PET-OMat-S (machine-learned potential) predicts that Ge$_{7}$Si$_{4}$C$_{3}$ (space group R3m) has a shear modulus (VRH average) of 56.17 GPa, a VRH-averaged elastic modulus E of 139.1 GPa, a stiffness matrix element C11 of 155.8 GPa, a stiffness matrix element C12 of 45.78 GPa, a stiffness matrix element C13 of 46.77 GPa and a stiffness matrix element C33 of 215.2 GPa.